Te diffusion in bulk Rh
functional: DFT-r2SCAN
remark: this method missed its lab check
energy difference between substitutional Te and the most stable state of Te there: 0.00 eV
E(Te_Rh + V_Rh pair) − E(most stable Te state there): 1.23 eV